DFT results

trigonal Nb4Al2CN [P-31m]
functional: r²SCAN
mean density of states in a window of roughly ±0.4 eV centred on EF: 0.385 states/eV per atom

RbLiZnTe2 [I-4m2]
functional: r²SCAN
VRH shear modulus G: 13.47 GPa
aggregate Young's modulus Y (VRH): 33.79 GPa
elastic stiffness constant C11: 54.81 GPa
elastic stiffness constant C12: 7.08 GPa
elastic stiffness constant C13: 12.02 GPa

tetragonal GaAl4N2P3 [I-4m2], uniaxial strain ∥ [001]: +0.5%
functional: PET-OMAD-S (machine-learned potential)
average volume per atom: 15.7 Å3/atom

trigonal Co6PdGe4 [P3m1]
functional: MVS
calculated energy gap: 0.00 eV

trigonal In2Zn2O5 [P-3m1], fixed Sc2Zn2O5 cell
functional: rev-vdW-DF2
hole effective mass (harmonic mean over directions): 1.615 mₑ
VRH shear modulus G: 37.31 GPa
aggregate Young's modulus Y (VRH): 100.9 GPa
elastic stiffness constant C11: 249.1 GPa
elastic stiffness constant C12: 150.1 GPa

tetragonal Sc2VPO8 [I-4m2]
functional: AM05
electron effective mass m*: 1.47 mₑ

monoclinic Li3Nb2S11 [C2/c]
functional: r²SCAN
hole effective mass (harmonic mean over directions): 1.414 mₑ

trigonal ZrNbC [P-3m1], at p = 5 GPa
functional: r²SCAN
unit-cell edge length a: 3.189 Å
c-axis length: 20.68 Å
density: 7.153 g/cm³
nearest-neighbor distance averaged over all atoms: 2.228 Å
shortest center-to-vertex distance in the C coordination polyhedron: 2.187 Å
maximum first-shell bond length around carbon: 2.293 Å

tetragonal Cs4RbAuO2S [P4/mmm]
functional: r²SCAN
elastic stiffness constant C33: 56.88 GPa
elastic stiffness constant C44: 5.88 GPa
Hill-averaged Poisson ratio: 0.327
longitudinal wave speed cL in a polycrystal: 2.764 km/s
polycrystalline transverse sound velocity: 1.400 km/s
elastic Debye temperature θD: 141.7 K

TiPt3Au2 [Cmmm]
functional: PET-OMat-S (machine-learned potential)
average volume per atom: 16.2 Å3/atom

monoclinic Zr2WCr2Mo [C2/m]
functional: r²SCAN
unit-cell edge length a: 9.015 Å
b-axis length: 5.163 Å
c-axis length: 5.302 Å
density: 9.394 g/cm³
nearest-neighbor distance averaged over all atoms: 2.733 Å
cell angle beta (conventional cell): 125.8 deg

orthorhombic CuSnPAs [I2_12_12_1]
functional: r²SCAN
mean density of states in a window of roughly ±0.2 eV centred on EF: 0.477 states/eV per atom

cubic Tl2AgRhCl6 [Fm-3m]
functional: r²SCAN
remark: doubtful: two programs disagree under PBEsol
hole effective mass (harmonic mean over directions): 2.072 mₑ

YO2 [Fm-3m]
functional: GGA-PBEsol
mean density of states in a window of roughly ±0.2 eV centred on EF: 1.462 states/eV per atom
average Fermi velocity: 2.219 10⁵ m/s
total-energy difference E − E_C2/m: 310.2 meV/atom

orthorhombic Cs4Sr2Cl4IBr3 [Amm2]
functional: HSE
calculated lowest direct band-gap energy E_dir: 5.279 eV
median photon energy of the optical transitions: 10.19 eV

orthorhombic B2Al3As4Sb [Imm2]
functional: PET-OMat-S (machine-learned potential)
average volume per atom: 20.6 Å3/atom

trigonal Ga2Bi2Te5 [P-3m1]
functional: HSEsol
calculated energy gap: 0.00 eV

orthorhombic CuAg3V4O12 [Immm], ε_biax = -1.5% in the (001) plane
functional: PBEsol+DMFT
calculated energy gap: 0.00 eV

rhombohedral As2S2Se [R3m], under biaxial strain of +1% in the (0001) plane, other dimensions fixed
functional: rev-vdW-DF2
calculated energy gap: 0.57 eV
experiment: unstrained As2S2Se (amorphous): optical gap 2.1 eV

tetragonal Ti2FeIr2CuGa2 [P-4m2]
functional: GGA-PBEsol
unit-cell edge length a: 4.301 Å
c-axis length: 5.867 Å
density: 11.31 g/cm³
nearest-neighbor distance averaged over all atoms: 2.592 Å
shortest center-to-vertex distance in the Ti coordination polyhedron: 2.582 Å
maximum first-shell bond length around titanium: 3.042 Å

TlSe-type thallium indium ditelluride, ε_biax = -3% in the (100) plane
functional: GGA-PBEsol
calculated energy gap: 0.18 eV
experiment: unstrained TlInTe2 (I4/mcm): band gap 0.86 eV (indirect)

tetragonal CoPt2Ni3Si6 [P4mm], uniaxial strain ∥ [110]: +0.5%
functional: r²SCAN
unit-cell edge length a: 3.254 Å
c-axis length: 14.21 Å
density: 8.758 g/cm³
nearest-neighbor distance averaged over all atoms: 2.319 Å
shortest center-to-vertex distance in the Co coordination polyhedron: 2.220 Å
maximum first-shell bond length around cobalt: 2.447 Å

monoclinic MgZnSn2P4O16 [C2/m]
functional: mBJ
calculated energy gap: 4.81 eV

rhombohedral Cd6Au [R-3], fixed Cd6Cu cell
functional: LDA
mean density of states in a window of roughly ±0.2 eV centred on EF: 0.279 states/eV per atom

hexagonal Fe2Zn3Ge [P6_3/mmc]
functional: rev-vdW-DF2
mean density of states in a window of roughly ±0.4 eV centred on EF: 0.620 states/eV per atom
DOS spin polarization near EF: -66.70 %
largest atomic spin magnetic moment: 2.501 Bohr magnetons

rhombohedral Cd2BiSbO6 [R-3]
functional: HLE17
optical absorption threshold at 10 per micron: 3.153 eV
reflectivity at 589 nm: 15.33 %
589 nm refractive index: 2.287
optical extinction coefficient at a wavelength of 589 nm: 0.000
193 nm refractive index: 2.156
optical extinction coefficient at a wavelength of 193 nm: 1.051

monoclinic Sn2Cr3Te8 [C2/m]
functional: PBEsol+DMFT
maximum dynamically screened moment of a d shell in the paramagnetic state: 3.320 Bohr magnetons
maximum instantaneous local moment of a d shell: 3.551 Bohr magnetons

Au8In [I4/mmm]
functional: optB86b-vdW
remark: doubtful
mean density of states in a window of roughly ±0.2 eV centred on EF: 0.334 states/eV per atom

cubic MgZrIrAl [F-43m]
functional: RPA@r2SCAN
formation energy from the elements: -0.69 eV/atom

tetragonal CaAuZn2Ge [I4mm]
functional: WC
average volume per atom: 19.0 Å3/atom

Pb2Mg4SSe5 [P3m1], on the lattice of Pb2Cd4SSe5
functional: HSE
nearest-neighbor distance averaged over all atoms: 2.690 Å
average distance from the Mg site to its 4 nearest neighbors: 2.627 Å

orthorhombic Cd2Hg3S2Te3 [Imm2], at p = 1.5 GPa
functional: GGA-PBEsol
mean density of states in a window of roughly ±0.2 eV centred on EF: 0.385 states/eV per atom